Computed values

Task: estimate the PBEsol result for orthorhombic MoVSi2 (space group Pmm2, No. 25).
Answer: density of states within about 0.2 eV of the Fermi energy 0.670 states/eV per atom, average band velocity magnitude at EF 3.758 10⁵ m/s, Voigt–Reuss–Hill shear modulus 56.18 GPa, VRH-averaged elastic modulus E 153.8 GPa, polarization-averaged intraband plasma energy 4.927 eV and ρ0λ averaged over transport directions 9.470 10⁻¹⁶ Ω m²

Q: What does r²SCAN give for trigonal Sn2Ag2LaSr (space group P-3m1, No. 164) (fixed SrLaAg2Ge2 cell)?
A: The mean nearest-neighbor separation is 2.838 Å and the average Sn-site bond length (3 nearest neighbors) is 2.604 Å.

Task: estimate the PET-OMat-S (machine-learned potential) result for Cu2RhAl3 (space group Cmmm) (remark: without LO-TO splitting).
Answer: highest phonon wavenumber at q = 0 (without LO–TO splitting) 320 cm^-1

Q: What does LDA give for NiAs-type NbS (under biaxial strain of +3% in the (10-10) plane) (remark: without LO-TO splitting)?
A: The highest phonon wavenumber at q = 0 (without LO–TO splitting) is 372 cm^-1.